Computed values

r2SCAN meta-GGA predicts that NbTa₁₀(001) (space group C2/m, No. 12) (7.1 Å thick film) has a theoretical energy gap of 0.00 eV.
r2SCAN meta-GGA predicts that Cd₃S₃SeZn(010) (space group Cm, No. 8) (8.1 Å thick film) has an ionization potential of 6.31 eV.
PET-OMat-S (machine-learned potential) gives Mo₂PtTi₃ (space group P4/mmm, No. 123) a lowest Γ-point phonon frequency excluding acoustic modes (imaginary reported as negative) of 59.76 cm^-1.
MACE-MPA-0+D3(BJ) (machine-learned potential) gives Ba4AsBr5 (space group Immm) a V/N of 39.4 Å3/atom.
DFT-LDA gives a substitutional mercury impurity at the aluminum site (next to 2 Al and 6 Cu) in Al₃Ca₂Cu₇ (space group P2/m, No. 10) (sublattice concentration 1/6) an average DOS within approximately ±0.4 eV of the Fermi level of 0.435 states/eV per atom.
r2SCAN meta-GGA gives mercury selenide(001) (space group Pmmn, No. 59) (12.8 Å thick film) (remark: doubtful: it includes the strain energy of another functional's geometry) an E_surf of 0.29 J/m².
DFT (PBEsol) gives a neutral missing scandium atom (site 5 of 6) in GaN₈Sc₆Y (space group Pmm2, No. 25) (supercell size: 32 atoms) (remark: doubtful) a total spin magnetic moment of the cell of 0.351 Bohr magnetons and a maximum site-projected spin moment of 0.097 Bohr magnetons.
r²SCAN+SOC gives the (100) surface of W3Si4 (space group I4/mmm) (4.8 Å film) a workfunction of 4.66 eV.
HSE06 hybrid DFT predicts that the (010) surface of Ba2PdPH (space group P21/m) (8.8 Å film) has a theoretical energy gap of 1.57 eV.
DFT-LDA gives Ba₄CaZn (space group P4/mmm, No. 123) a V/N of 40.2 Å3/atom.
r2SCAN meta-GGA predicts that Bi substituting for Cd (site 3 of 4) in Cd4Zn2Se3Te3 (space group P3m1) (1 in 12) has a substitutional energy of 2.39 eV.
r2SCAN meta-GGA gives As₂In₅P₂Sb (space group P1, No. 1) an electron effective mass of 0.03 m₀.
DFT (PBEsol) gives Pt₃RhSb₈ (space group R3̄, No. 148) (remark: doubtful) an average DOS within approximately ±0.4 eV of the Fermi level of 0.389 states/eV per atom.
HSE06 hybrid DFT gives a neutral Hg-on-S antisite (site 1 of 4) in Hg2Zn5S4Se3 (space group Cm) (42-atom cell) a theoretical largest E_g near the Fermi energy of 0.272 eV and a theoretical energy separation between the highest filled and lowest empty states of 0.000 eV.
SG4 gives AgCu₃Nb₄O₁₂ (space group P1, No. 1) an electron effective mass of 0.95 m₀.
HSEsol predicts that CuHfTi(001) (space group P4/nmm, No. 129) (10.6 Å thick film) has a workfunction of 4.01 eV.
DFT (PBEsol) predicts that Zr4AlC2Sb (space group P-6m2) has a K_0 of 137 GPa.
DFT (PBEsol) predicts that Ru substituting for Fe in FeCo7 (space group Fm-3m) (1 in 4) has a unit-cell edge length a of 6.971 Å, a doped-site bond distance d_avg, averaged over the 12 nearest neighbours of 2.487 Å and a relative change in volume per atom of 0.504 %.
DFT (PBEsol) gives VZrCN (space group R-3m) a theoretical energy gap of 0.00 eV.
r2SCAN meta-GGA predicts that the (001) surface of ScAlGe (space group I4/mmm) (13.7 Å film) has an average DOS within approximately ±0.2 eV of the Fermi level of 0.425 states/eV per atom.
r²SCAN+rVV10 gives As₂HfNi(001) (space group Pnma, No. 62) (19.4 Å thick film) an average DOS within approximately ±0.2 eV of the Fermi level of 0.495 states/eV per atom.
HSE06 hybrid DFT gives AuMg₄Pd₂Rh(112̄0) (space group R3̄m, No. 166) (4.5 Å thick film) (remark: doubtful: it includes the strain energy of another functional's geometry) an E_surf of 1.09 J/m².
PET-MAD-S 1.6 (machine-learned potential) predicts that Te substituting for Sb (site 1 of 2) in CsRbCd2Sb2 (space group P4mm) (1 in 8) has a substitutional energy of -0.98 eV.
DFT (PBEsol) predicts that a substitutional titanium impurity at the chromium site (site 1 of 3) in Cr₅Se₈Tl (space group P1̄, No. 2) (sublattice concentration 1/10) has a substitutional energy of -1.74 eV.
PBEsol+D3 gives AlOSr₃ (space group Pm3̄m, No. 221) an average DOS within approximately ±0.4 eV of the Fermi level of 0.708 states/eV per atom.
HSEsol predicts that hexalithium uranate (space group R3̄m, No. 166) has a theoretical E_g (direct) of 4.142 eV.
r2SCAN meta-GGA gives a neutral palladium antisite on the magnesium site in GaMgPd₅ (space group P4/mmm, No. 123) (relative to the pure elements, supercell of 28 atoms) an E_form of 1.60 eV.
HSE06 hybrid DFT gives SnCl2 (space group C2/m) a theoretical E_g (direct) of 3.199 eV and a hole effective mass (harmonic mean over directions) of 1.461 m₀. Measurements on SnCl2 (Pnma) find a band gap of 3.9 eV.
r2SCAN meta-GGA predicts that ScW(001) (space group P4/nmm, No. 129) (22.5 Å thick film) has an E_surf of 0.79 J/m².
r2SCAN meta-GGA gives AlSe₈V₄(001) (space group F4̄3m, No. 216) (5.0 Å thick film) a spin polarization ratio near the Fermi energy of 100 % and a maximum site-projected spin moment of 1.798 Bohr magnetons.
HSE06 hybrid DFT gives Cd₄SSe₂Te(100) (space group I4̄2m, No. 121) (15.3 Å thick film) a ⟨d_NN⟩ of 2.563 Å, a distance between the top and bottom atomic planes of the slab of 13.18 Å and a shortest interatomic distance of 2.393 Å.
HSE06 hybrid DFT predicts that the (101) surface of PdAgSn4 (space group P4/mmm) (11.4 Å film) has a workfunction of 4.21 eV.